Computed values

We ran r2SCAN+U on WFeMg2O6 in P1 and found that its mean electron effective mass is 3.60 m_e.
When B2 CuSc is calculated with DFT (r2SCAN), the permittivity at 633 nm (ε1) is -2.8 and the permittivity at 633 nm (ε2) is 7.0.